Within ωB97M-V/C-PCM//B3LYP-D4, the aqueous cleavage of the Si-O bond of Si(CH2NH2)(OH)2-OSiH3 (a cluster model of a low-k film or a silane's monolayer) by HF (3 further explicit waters, etchant at 1 mol/L, associative path) (remark: this method missed its lab check) is found to have a ΔG‡(25 °C, largest rise from reactants or any earlier minimum) of 47.4 kJ/mol and a log10 of the Eyring rate constant per bond (s⁻¹) at 25 °C and 1 M etchant of 4.5. Within LAK on r²SCAN geometries, an O atom (bonded to 4 In at 2.11 to 2.30 Å) (the higher in coupling of 2 such) in amorphous In-Ga-Zn oxide (In:Ga:Zn = 10:1:1) (defect-free, quenched sample 3) (remark: such values missed their lab check; a learned potential made the glass) is found to have a NQCC C_Q for ¹⁷O of 2.11 MHz. Within PBEsol + a wind-force scattering model, the W solute–vacancy exchange jump into a neighboring Ta site of Ta (space group Im-3m, No. 229) (jump vector (0.5, 0.5, 0.5) in fractional coordinates, jump length 2.86 Å) (remark: the same calculation in r2SCAN missed its lab check; its sign is often wrong in transition metals) is found to have an electromigration wind-force coefficient K, Z*_wind × ρ, with j parallel to the jump vector (negative = force in the direction of electron flow) of 116 μΩ cm. S substituting for Al at the coincidence interface of Al-terminated θ-CuAl2(001) with TiN(001) (1 solute per 0.72 nm², 1:4 surface unit cell match, twist angle 0°, TiN strain 0.3% and 0.3%) was studied in r²SCAN (remark: not checked against measurements; an idealized interface, with no sites tried inside the TiN), where its free-surface segregation energy E_seg^FS (solute on the TiN fracture surface, referenced to a substitutional site in bulk CuAl2, negative if bound) equals -0.56 eV. Within r²SCAN, a stack of monoclinic HfO2(010) between Pt(111) electrodes (interface 2) (remark: one small model of the interface) is found to have a number of Pt-Hf bonds per unit area across the electrode/oxide interface of 5.6 per nm², an avg. Pt-Hf bond length, electrode-to-dielectric bonds of 2.90 Å, a number of Pt-O bonds per unit area across the electrode/oxide interface of 7.5 per nm² and an avg. Pt-O bond length, electrode-to-dielectric bonds of 2.07 Å. Within ωB97M-V//PBE0-D3(BJ), the gas-phase reaction La(OAc)3 → La(OAc)2 + OAc (remark: not checked against measurements; the functionals disagree widely) is found to have a ΔH_diss(298 K) of the bond of 593.4 kJ/mol, a ΔG (298 K, 1 bar) of 543 kJ/mol, a ΔG (500 K, 1 bar) of 505 kJ/mol and a ΔG (700 K, 1 bar) of 467 kJ/mol. Within r²SCAN, Mg on Ga's site next to interstitial F in wurtzite GaN (space group P63mc) (charge -2, atom: Mg with 1 F at 1.88 Å and 4 N at 2.05 to 2.14 Å, part of the defect) is found to have a ground-state Bader charge of Mg of 1.64 e. H atom transfer from adsorbed CH2CH to the Si-terminated Mo5Si3(110) surface, leaving C2H2* was studied in rev-vdW-DF2 (remark: not checked against measurements), where its energy of reaction with all species adsorbed separately equals -0.37 eV. Within PBEsol ΔSCF on r²SCAN+rVV10 geometries, a surface Si atom (bonded to 3 Co and 2 Si, and to C of the adsorbate; level with the adsorbate-free surface's top heavy atom; one of 2 alike) beside reacted hexafluorobutadiene (split into C4F5 (on Co and Si) and F (on Si)) on adsorbate-free (111) surface of CoSi2 with Si/Co/Si as its top three atomic layers (adsorbate coverage of 0.91 per nm²) (remark: its lab check passed, but had no case like this; other products may be lower) is found to have a Si 2p3/2 core-electron binding energy (CEBE) from EF on a scale anchored to one measured line of 99.19 eV and a binding energy offset of the silicon 2p3/2 photoemission peak from the substrate's own peak of -0.39 eV. SiH2Cl2* → SiHCl2* + H* on Co-precovered Co/Si-terminated CoSi(100) (20.5 Co/nm²) (supercell area of 1.17 nm²) was studied in RPBE//rev-vdW-DF2 (remark: the saddle is mainly another motion than the bond's breaking; it binds differently on the clean surface; further bonds break past the saddle), where its ΔEa,app (covered − clean), with gas-phase reference states equals 0.76 eV. Within harmonic transition-state theory on optB88-vdW//rev-vdW-DF2, the reaction cyclo[C(CH(CH3)2)CH2CH2C(CH3)CHCH]* → cyclo[C(CH(CH3)2)CHCH2C(CH3)CHCH]* + H* on Ru(0001) (remark: the same calculation in rev-vdW-DF2 missed its lab check on barriers) is found to have a log10 k_fwd (s⁻¹) at 200 °C of 10.0, a log10 k_fwd (s⁻¹) at 300 °C of 10.6, a log10 k_fwd (s⁻¹) at 400 °C of 11.1, a log10 of the reverse rate constant in s⁻¹ at 300 °C, per site at unit coverages of 3.0 and a log10 γ at 300 °C, γ = reaction probability per gas-surface collision of 0.0. The etch step SF6(g) → 3 F (each on 1 Si) + SF3 (on 1 Si) (SF6 breaking its S-F bond) on clean p(2×2)-reconstructed Si(100) surface with buckled dimers (1.18 nm² supercell) was studied in r²SCAN+rVV10, where its r(F-S) at the TS, bond broken equals 1.85 Å and its minimum possible magnitude of the TS imaginary frequency equals 425 cm^-1. interstitial C at the (112)[1-10] symmetric tilt grain boundary in θ-CuAl2 (1.21 solute atoms per nm²) was studied in r²SCAN (remark: may include another fault beside the boundary; a lower structure may exist), where its closest C-Al approach equals 1.95 Å and its expansion normal to the boundary relative to the clean boundary equals 0.07 Å. Mo(CO)6 adsorbed on TiN(111), with a full layer of F in the places of the next N (0.93 nm² cell) was studied in r²SCAN+rVV10, where its change in the cell's dipole moment on adsorption (positive if its positive end points outward) equals 0.00 e Å, its ΔΦ equals 0.00 eV, its zero-point correction to the adsorption energy, ΔE_ZPE equals 0.01 eV and its entropy change upon adsorption within the harmonic approximation, T = 250 °C, p = 1 bar equals -168 J/(mol K). Within BEEF-vdW on rescaled rev-vdW-DF2 geometries, Br-substituted IrSi(011) (Si-terminated, one Si → Br, site depth 1.5 Å) (crystal axes b, a, c in order of increasing length) (remark: the same calculation in rev-vdW-DF2 missed its lab check on pure metals; metastable, as the impurity lies over 1 eV lower away from the site; reference state: a whole plane shifted sideways, so it may depend on the slab's size) is found to have a seg. energy (ref. like site at depth 4.5 Å, negative favors this site) of -0.01 eV. The reaction O-H* + MoO2Cl2 → O-MoO2Cl* + HCl at a full inhibitor layer of trimethoxy(propyl)silane (bound by Si(nPr)(OMe)3 + H* → SiC5H13O2* + CH4O; 2.8 per nm²), less one molecule per cell, on OH-terminated amorphous SiO2 (4.1 OH nm⁻²) (surface cell area 1.45 nm²) was studied in r²SCAN+rVV10 (remark: one patch of a glass that a learned potential made; the slab has a lower form), where its interatomic distance between the reacting hydrogen and chlorine atoms at the transition state equals 1.52 Å, its interatomic distance between the reacting molybdenum and oxygen atoms at the transition state equals 2.05 Å, its interatomic distance between the reacting oxygen and hydrogen atoms at the transition state equals 1.23 Å and its interatomic distance between the reacting molybdenum and chlorine atoms at the transition state equals 2.88 Å. The undissociated screw dislocation in BAs (space group F-43m, No. 216) (Burgers vector 1/2⟨110⟩, line along ⟨110⟩, core structure: glide set, reconstructed with a double period, dipole array with cores 17 Å apart) was studied in r²SCAN (remark: not checked against measurements), where its minimum B-As bond length in the core equals 1.99 Å, its max. B-As bond length (dislocation core) equals 2.26 Å, its d(As-As) at the dislocation core equals 2.76 Å and its d(B-B) at the dislocation core equals 1.85 Å. the second transition state in the aqueous cleavage of the Si-O bond of Si(CH3)3-OSi(OH)3 (a cluster model of a silylated oxide or low-k film) by OH⁻ (3 further explicit waters, etchant at 1 mol/L, associative path; at this point: Si-O breaks) was studied in ωB97M-V/SMD//B3LYP-D4, where its Si-O Wiberg bond order (bond to the leaving group) equals 0.22, its IAO-derived charge of the silicon center equals 1.52 e and its IAO atomic charge on the departing O atom equals -1.06 e. single Li atom on freestanding monolayer 1H-MoTe2 with a V_Mo defect (at the energy maximum along the penetration reaction coordinate) was studied in r²SCAN+rVV10, where its atom-to-midplane distance of the sheet equals 1.95 Å, its QB(Li) equals 0.85 e, its μ_Li (Hirshfeld) equals 0.03 Bohr magnetons, its net spin magnetization equals 3 Bohr magnetons, its d_min(Li–Te) equals 2.45 Å and its deformation energy of the sheet equals 0.97 eV. Within a collision-limit estimate on CCSD(T)//PBE0-D3(BJ), the gas-phase reaction AlMe3(NHMe2) → AlMe3 + HNMe2 (remark: not checked against measurements) is found to have a maximum possible log10 k∞ at 200 °C, k∞ in s⁻¹ of 5.6, a maximum possible log10 k∞ at 300 °C, k∞ in s⁻¹ of 7.8 and a maximum possible log10 k∞ at 400 °C, k∞ in s⁻¹ of 9.3. An O atom (bonded to 2 Ga at 1.90 to 2.06 Å, 1 Hf at 2.17 Å and 1 In at 2.29 Å; 0.9 Å into the amorphous InGa3Zn2O8 from the interface) in a stack of amorphous HfO2/amorphous InGa3Zn2O8 heterostructure was studied in HSE06 ΔSCF (remark: atoms' shifts narrowly missed their lab check; one small model of the interface), where its O 1s core-electron binding energy shift (ΔCEBE), with the a-InGa3Zn2O8 interior average set to zero equals 0.36 eV. An O atom (neighbours Zn at 1.97 Å (which has 4 O), Ga at 2.01 Å (6 O), In at 2.11 Å (5 O), In at 2.54 Å (5 O)) in InGaZnO4 in the amorphous state (pristine, quenched model 5, 1 eV broadening, energies calibrated against the measured ZnO peak) was studied in r²SCAN with a full core hole (remark: not checked against measurements; a learned potential made the glass), where its O K-edge σ_abs at peak 1 of 5 equals 0.82 Mb, its oxygen K-edge photoabsorption cross section at peak 2 of 5 equals 1.00 Mb, its photoabsorption cross-section σ at the 3rd of 5 O K-edge peaks equals 0.75 Mb, its O K-edge XAS peak cross-section (peak 4 of 5) equals 0.41 Mb and its O K-edge XAS peak cross-section (peak 5 of 5) equals 0.33 Mb. Within unimolecular rate theory on CCSD(T)//PBE0-D3(BJ), gaseous SiH3OCH(CH2N(CH3)2)(CH3) (10 Pa in N2 diluent (100 Pa)) (remark: the same calculation in ωB97M-V missed its lab check on main-group rates; faster routes may be missing) is found to have an upper-limit log10 k_tot (k_tot in s⁻¹), single-step unimolecular dissociation, all channels, 100 °C of -23.4, an upper-limit log10 k_tot (k_tot in s⁻¹), single-step unimolecular dissociation, all channels, 200 °C of -15.2, an upper-limit log10 k_tot (k_tot in s⁻¹), single-step unimolecular dissociation, all channels, 300 °C of -9.0, an upper-limit log10 k_tot (k_tot in s⁻¹), single-step unimolecular dissociation, all channels, 400 °C of -4.4 and a T at which k_uni,max = 0.01 s⁻¹ (upper bound, all one-step unimolecular decomposition channels) of 470 °C. an Tl atom dissolved interstitially in amorphous InGaZnO4 (charge: +1, configurational average over supercells) was studied in DD-PBE0 on r²SCAN geometries (remark: not checked against measurements; a learned potential made the glass; charge or spin leaves the guest in some cells; an electronic state is unsure; a lower path may be missing), where its energy barrier to migrate 10 Å from the most stable site equals 2.55 eV. Within r²SCAN+rVV10, the reaction Si-C + H2O → Si-OH + H-C of one molecule with one Si-C bond in a-SiOCN containing 11 at.% H (Si40O40N18C10H14 cell) (at one 1.98 Å bond picked for a low transition state and for a low product, with the attacked Si bonded to 2 O, 1 N and 1 C, and the leaving C to 2 H and 2 Si at angles of 97°, 109° and 140° to the bond) (remark: this method missed its lab check on reaction energies; the glass is a bond-switching model) is found to have a ΔEr with respect to the isolated gas molecule and the empty glass host (exothermic if < 0) of -3.09 eV. Within HSE06 on r²SCAN geometries, the γ-line for a rigid shift of 1/2[1-10] on the (111) plane of Ge (space group Fd-3m, No. 227) (glide set) (remark: not checked against measurements; the cell has little or no gap) is found to have an unstable SFE with out-of-plane relaxation only of 3784 mJ/m². C14 Laves phase KAg2 (relaxed using the r2SCAN functional) was studied in LAK + Boltzmann transport with a constant mean free path (remark: the same calculation in r2SCAN missed its lab check), where its ordinary RH (B ∥ a, B → 0, 295 K) equals -0.955 ×10⁻¹⁰ m³/C, its RH (ordinary, B → 0, B ∥ c, T = 295 K, negative if electron-like) equals -4.42 ×10⁻¹⁰ m³/C and its ordinary RH at 295 K (low-field limit, directional average, negative if electron-like) equals -2.11 ×10⁻¹⁰ m³/C. aqueous [Cu(C2H2N3)(H2O)5]⁺ (octahedral, doublet, ligand bound by 1 ring N; ligand, in any protonation state: 1,2,4-triazole) was studied in ωB97M-V/SMD//B3LYP-D4 with no outer waters, where its Wiberg bond index (WBI) for Cu–N(ligand ring) equals 0.31, its lowest Cu–OH2 Wiberg bond index equals 0.07 and its largest Cu–water Wiberg bond order equals 0.17. the aqueous cleavage of the Si-O bond of Si(CH(CH3)2)(OH)2-OSiH3 (a cluster model of a low-k film or a silane's monolayer) by water (neat H₂O, associative path, 3 added explicit H₂O) was studied in PBE0-D3(BJ)/SMD//B3LYP-D4 (remark: this method missed its lab check), where its ΔG(separated reactants → reactant complex) at 25 °C equals 7.6 kJ/mol, its relative Gibbs energy of the intermediate adduct (25 °C, separated reactants taken as zero) equals 107.2 kJ/mol and its relative free energy of the product complex (PC) at 25 °C, with the sum of the isolated reactants set to zero equals 25.5 kJ/mol. Within rev-vdW-DF2, an ordered monolayer of the carboxylic acid C11H5F17O2 (R-COOH → RCOO* + H*, R = 1H,1H,2H,2H-perfluorodecyl, H* on a surface anion) on bare α-Al2O3(0001) (2.04 molecules per nm², 2 per cell) (remark: a surface atom has sunk, which raises the work function, and another form may be as low) is found to have a number of tail bonds in the gauche conformation of 0 per cell, a mean number of adsorbate–substrate bonds of 2 per molecule, an avg. bond length, adsorbate O to substrate Al of 1.85 Å and a molecule–substrate bond length d(F–Al) of 2.02 Å. an isolated pair of neutral K and Ir atoms (lowest electronic state found, the interaction energy over the bare nuclei's repulsion) was studied in scalar-relativistic r²SCAN (remark: not checked against measurements), where its screening function φ(0.7 Å) equals 0.0213, its screening function φ(0.8 Å) equals 0.0144 and its screening function φ(0.9 Å) equals 0.00970. gaseous Te(tBu)2 (name: bis(tert-butyl)tellurium) was studied in ωB97M-V//ωB97X-D3(BJ) (remark: not checked against measurements), where its vertical IE equals 7.36 eV, its IE_ad equals 7.28 eV and its adiabatic electron affinity (AEA) with the anion as a loose complex of fragments equals 0.10 eV.